{"formula": "ZrSiAs2", "sg": "Pm", "xc": "r²SCAN", "imaginary part of the dielectric constant due to interband transitions at 3 eV": 23, "imaginary part of the dielectric constant due to interband transitions at 5 eV": 15}
{"formula": "FrSn2Cl5", "sg": "I4/mcm", "xc": "r2SCAN+rVV10", "m_e* (∥ ab) [m0]": 0.38}
{"formula": "TaNi2B2", "sg": "Cmc21", "xc": "r²SCAN", "imaginary part of the dielectric constant due to interband transitions at 0.5 eV": 48, "imaginary part of the dielectric constant due to interband transitions at 0.75 eV": 57, "imaginary part of the dielectric constant due to interband transitions at 1 eV": 39, "imaginary part of the dielectric constant due to interband transitions at 1.25 eV": 35, "imaginary part of the dielectric constant due to interband transitions at 1.5 eV": 29, "imaginary part of the dielectric constant due to interband transitions at 2 eV": 21}
{"formula": "orthorhombic GdMn2O5", "case": "gadolinium-155 Mössbauer spectra", "xc": "r²SCAN", "Gd isomer shift relative to the SmPd3 source [mm/s]": 0.55, "eQV_zz(Gd) [mm/s]": 5.10, "EFG tensor eigenvalue V_zz for Gd [×10²¹ V/m²]": 11.6}
{"formula": "Y4Ni3Ge", "sg": "Pmm2", "xc": "r²SCAN", "ε′(633 nm)": -4.4, "optical dielectric constant (imaginary part, 633 nm)": 18}
{"formula": "NiTiWO6", "sg": "P-31c", "xc": "r2SCAN+U", "shear modulus μ [GPa]": 82.0, "Young's modulus (Y) [GPa]": 210, "lateral contraction ratio ν": 0.28, "D_calc [g/cm^3]": 6.63, "bulk modulus (K) [GPa]": 150, "A_U": 0.44}
{"formula": "VNiPt4", "sg": "C2/m", "xc": "r²SCAN", "Fermi-level density of states [per eV per atom]": 0.91}
{"formula": "Ca2Zn3Ga4Si", "sg": "P-4m2", "xc": "r²SCAN", "mean Bader charge on calcium atoms [e]": 1.39, "mean Bader charge on zinc atoms [e]": -0.30, "mean Bader charge on gallium atoms [e]": -0.35, "mean Bader charge on silicon atoms [e]": -0.48}